| crystal | system | functional | remark | quadrupole coupling eQVzz/h of ¹¹⁵In [MHz] | net spin on the atom (in its Voronoi cell) [electrons] |
|---|---|---|---|---|---|
| bixbyite In2O3 | pair made of Zn at the In position and Mg at the In position, charge -1, spin 1/2, on the In site with 6 O at a mean 2.18 Å and the In site with 6 O at a mean 2.19 Å, about C1 symmetry, nucleus: In with 6 O at 2.15 to 2.20 Å, 2.17 Å from the atom with the most spin | PBEsol on HSE06 geometries | this charge is never the stable one | -107 | -0.007 |